DFT results

formula, space group, system, measured, theory, remark, total magnetic moment per atom [Bohr magnetons per atom]
RhCo3Ni, "Imm2, no. 44", -, -, r2SCAN+rVV10, -, 1.4
B2 FeRh, "Pm-3m, no. 221", "(110) face, 4.2 Å slab", -, PW91, -, 2.1
TiAuCu2, P4/mmm, "(110) surface, 8.9 Å film", -, GGA-PBE, -, 0.1
L12 Fe3Pt, "Pm-3m, no. 221", "(111) face, 6.5 Å slab", -, GGA-PBEsol, -, 2.3
NiFe, "P-6m2, no. 187", "(11-20) face, 7.4 Å slab", -, r2SCAN meta-GGA, -, 1.8
Mo3Fe2CoB3, "Amm2, no. 38", -, -, TPSS, -, 0.3
Ti2MnCo, "P4/mmm, no. 123", "(110) face, 8.4 Å slab", -, GGA-PBE, -, 0.3
VAlBi, "P3112, no. 151", "(0001) face, 7.2 Å slab", -, GGA-PBE, -, 0.7
YCo4Ni, "Cmmm, no. 65", -, -, revPBE, -, 1.0
Al, -, "(311) film, about 11 Å thick, with Ti for the outermost Al", -, optB86b-vdW, -, 0.2
FeCoNi, "I4mm, no. 107", "(100) face, 6.1 Å slab", -, r2SCAN meta-GGA, -, 1.9
Fe2Co4Ni, -, "(100) film, about 10 Å thick (on the ordered crystal's own axes), with Pt for the outermost Co", -, r2SCAN meta-GGA, -, 1.8
MnSb, "P63/mmc, no. 194", "(10-10) face, 6.9 Å slab", -, vdW-DF2, -, 1.6
CsCrAsPTe7, "P1, no. 1", -, -, HSEsol, -, 0.3
MnPSe3, "C2/m, no. 12", -, -, rev-vdW-DF2, -, 0.9
L10 CoPt, P4/mmm, "(110) surface, 5.6 Å film", -, GGA-PBEsol, -, 1.2
MnO, -, "(110) film, about 9 Å thick, with Cd for the outermost Mn", -, GGA-PBEsol, -, 1.4
FeW3, "Fm-3m, no. 225", -, -, GGA-PBEsol, -, 0.5
Fe3NiP2, "Pmn21, no. 31", "(100) face, 7.0 Å slab", -, GGA-PBEsol, -, 0.8
beta-NiMn, -, "(110) face, 4.1 Å slab", -, vdW-DF-cx, -, 2.2
FeNiB2, "Amm2, no. 38", "(010) face, 7.3 Å slab", -, GGA-PBE, -, 0.3
HfVTe4, "P2/m, no. 10", -, -, LDA (VWN), -, 0.2
Fe, "Fm-3m, no. 225", -, Fe (Im-3m): saturation moment per atom 2.221 μB (extrapolated to 0 K), GGA-PBE, doubtful, 1.0
FePt2Ni2, "R-3m, no. 166", -, -, GGA-PBEsol, -, 0.9
MnCl3, P3212, "sheet, 2 layers", -, rVV10, not the ground state, 1.0
D03-ordered Fe3Co, -, "(110) face, 8.0 Å slab", -, GGA-PBE, -, 2.4
CoNiAl2, "P4/mmm, no. 123", "(110) face, 6.1 Å slab", -, DFT-LDA, -, 0.0
rock-salt CrTe, -, -, CrTe (P63/mmc): saturation moment per atom 1.25 μB, r2SCAN+rVV10, -, 2.0
CoNi2, "P-3m1, no. 164", -, -, DFT-LDA, -, 1.0
TiOF, "R-3m, no. 166", "(0001) face, 17.3 Å slab", -, GGA-PBEsol, -, 0.3
L12 AlFe3, Pm-3m, "(111) surface, 6.2 Å film", -, r2SCAN+rVV10, -, 1.9
ZrTi2TaVN5, "Imm2, no. 44", -, -, PW91, -, 0.1